## a-HfO2, reaction Hf-O + HCl → Hf-Cl + H-O of one molecule with one Hf-O bond, 3-bond average, typical sites
PBE0-D3(BJ) on r²SCAN+rVV10 geometries results
remark: the same calculation in r2SCAN+rVV10 missed its lab check on reaction energies; a learned potential made the glass; the search is unsure in glasses with a metal; many such bonds gave no path; at some sites the attacked bond doesn't fully break; at some sites it includes a lasting rearrangement of the glass
reaction energy relative to the gas-phase molecule and the pristine glass (negative = exothermic): 1.55 eV

## the gas-phase dissociation Mg(OH)(OtBu)⁺ → Mg(OtBu)⁺ (rearranged) + OH
ωB97M-V//ωB97X-D3(BJ) results
remark: not checked against measurements
dissociation energy (T = 0 K): 2.87 eV

## amorphous InGaZnO4 (cooled at 270 K/ps), In atom (neighbours O at 2.14, 2.14, 2.16, 2.18 and 2.24 Å; nearest metal Zn at 3.08 Å; 2.29 Å from the defect) at an O vacancy (charge +1; the missing O was bonded to 2 In, 1 Ga and 1 Zn; nearest metals Ga at 1.9 Å, Zn at 2.0 Å, In at 2.2 Å, In at 2.3 Å and Ga at 3.7 Å)
r2SCAN results
remark: a learned potential made the glass; it may ionize in a larger cell; this form is never the stable one in HSE06
s-like net spin within the atom's PAW radius: 0.028 electrons
p-orbital spin population in the atom's PAW sphere: 0.008 electrons
d contribution to the atomic spin moment inside the PAW sphere: 0.003 electrons

## Si0.5Ge0.5(100), with OH on each dimer's Si and H on its Ge, on alternate sides of the row, Hf atom (in C6H18HfN3; bonded to 3 N, and to O of the surface) of the adsorbed product of the step O-H* + Hf(NMe2)4 → O-Hf(NMe2)3* + HNMe2, coverage 0.82 per nm²
HSE06 ΔSCF on r²SCAN+rVV10 geometries results
remark: its lab check passed, but had no case like this; one random arrangement of the alloy; its calibration, in a metal, may not carry over; the product may have lower forms; less sure for a transition metal in a compound
Hf 4f7/2 core-electron binding energy (CEBE) from the adsorbate-free substrate's vacuum level on a scale anchored to one measured line: 19.73 eV

## CH2C(O)CHCO* + O* → CHC(O)CHCO* + OH* step on the (10-11) surface of Ru
rev-vdW-DF2 results
remark: this method missed its lab check
E_act vs. separately adsorbed reactants: 1.71 eV

## clean TiN (100) facet, reaction WF6 → WF5* + F* at a full inhibitor layer of acetylacetone (enol) (bound by Hacac → C5H7O2* + ½ H2; 3.4 per nm²), supercell area 1.78 nm², p_gas = 10 Pa
transition-state theory on rev-vdW-DF2//r²SCAN+rVV10 results
remark: not checked against measurements; each molecule is taken to wait as the bound ion; its electronic state is in doubt; the adsorbed precursor is ionized, so this holds only at about one per cell; with estimated vibrations
Arrhenius activation energy of the reaction from the adsorbed state at 400 °C: 2.44 eV
base-10 logarithm of the unimolecular rate constant from the adsorbed state in s⁻¹ at 400 °C: -7.4
log10(forward TOF / s⁻¹) at 400 °C, without the back reaction: -12.2

## a-In–Ga–Zn–O with cation ratio In:Ga:Zn = 4:1:1, Zn atom (neighbours O at 1.92, 1.95, 2.15 and 2.24 Å; H at 1.91 Å; nearest metal In at 2.76 Å; 1.9 Å from the defect) at an O vacancy holding one H (charge +1; as H on metal; the missing O was bonded to 3 In and 1 Zn; nearest metals Zn at 1.9 Å, In at 2.1 Å, In at 2.2 Å, In at 2.4 Å and In at 3.6 Å)
HSE06 ΔSCF on r²SCAN geometries results
remark: not checked against measurements; a learned potential made the glass; without the cell's charged background, about 0.2 eV higher per unit of positive charge
zinc 2p core-level binding energy minus its mean value in the film without defects: 0.67 eV

## gallium arsenide (#216), H interstitial at an extrinsic (111) SF, q = +1, with respect to the lowest-energy bulk site on the polar fault's low-energy side
HSE06 on r²SCAN geometries (VASP) results
remark: not checked against measurements; uncertain by about 0.005 eV from the potential step across the fault
E_site (1.6 Å from the fault midplane toward the cation face, neighbors: 1 As): -0.008 eV
E_site (3.4 Å from the fault midplane toward the cation face, neighbors: 1 As): -0.050 eV